Simulation summary

According to r2SCAN + T-matrix and Boltzmann transport, Ba on In's site in zinc-blende InP (F-43m) (charge -1, no free-carrier scattering, 1e20 defects/cm³) (remark: this method missed its lab check on dopants that give free carriers; the defect's scattering is probably a little low; rough, as an atom is too loosely held to be harmonic; its structure depends on the supercell's size) has a κ_lat at room temperature with the defect modeled as a pure force-constant perturbation of 18.3 W/m·K. According to DFT-r2SCAN, orthorhombic Ag3Sn (Pmmn) (Strukturbericht D0_a, b < c < a setting, shearing along [001] on (010), other stresses held at zero) has a true shear stress at a shear strain of 12.2% of 2.16 GPa and a true shear stress at a shear strain of 14% of 2.00 GPa. At the HSE06 on r2SCAN geometries level, an H atom (of a hydroxyl; nearest O at 0.977 and 1.81 Å; its O has Ga at 1.91 Å (which has 5 O), Zn at 1.91 Å (4 O)) at interstitial H (charge -1; as a hydroxyl; nearest metals Ga at 2.3 Å, Zn at 2.4 Å, Ga at 2.6 Å, Ga at 3.1 Å and Zn at 3.2 Å) in amorphous Ga-Zn-O with Ga:Zn = 5:1 (remark: such values missed their lab check, which had only other elements; a learned potential made the glass; metals trap two of the electrons) shows a quadrupolar coupling C_Q(²H) of 0.254 MHz and a η (EFG) of 0.13. According to DFT-HSE06, a near-interface carbon interstitial in Al2O3/4H-SiC(0001) (2.8 Å into the amorphous Al2O3 from interface 1, the Si face, (0001), of 4H-SiC against Al2O3, bonded to 1 Al + 2 O at charge +2, bonded to 2 Al + 1 H + 1 O at charge -2) (remark: one site in one model; its rebonding leaves an atom further out short of a bond; the defect moves or rebonds away from this site; this method missed its lab check) has a Fermi contact coupling of 29Si at the atom carrying the most spin, charge state -1 of -516.1 MHz. At the HSE06+D3(BJ)//r2SCAN+rVV10 level, one Pb adatom on a single-layer h-BN sheet (remark: the same calculation in r2SCAN+rVV10 missed its lab check on metal adatoms) shows an adsorption energy relative to the free atom (negative = bound) of -0.566 eV. At the r2SCAN with semicore states level, a Ga atom (bonded to 4 O at 1.82 to 1.88 Å) (the lower in coupling of 2 such) in amorphous Ga-Zn-O with Ga:Zn = 1:1 (defect-free quenched configuration #7) (remark: such values missed their lab check; a learned potential made the glass) shows a nuclear quadrupole coupling constant C_Q of ⁷¹Ga of -15.4 MHz. At the ωB97X-D3(BJ) level, the reactant complex of the gas-phase abstraction Ti(N(CH3)2)2Cl2 + NH2 → Ti(CH3NCH2)(N(CH3)2)Cl2 + NH3 (doublet) shows a spin density summed over the first reactant's atoms of 0.24. According to HSE06 on r2SCAN+rVV10 geometries, zinc blende Al0.67Sc0.33N:P with P on 2.08% of anion sites (fully relaxed, single Al32Sc16PN47 SQS) (remark: this method missed its lab check) has a calculated bandgap energy (counting any defect levels) of 3.32 eV.